Formula, Case, Functional, Remark, Segregation energy referenced to an interstitial site in bulk NiAl (negative values favor segregation) [eV]
B interstitial at the Σ5 (210)[001] symmetric tilt grain boundary in CsCl-type NiAl, "interstitial site of lowest energy, 1 impurity atom per 0.73 nm²", r2SCAN, not checked against measurements, -3.28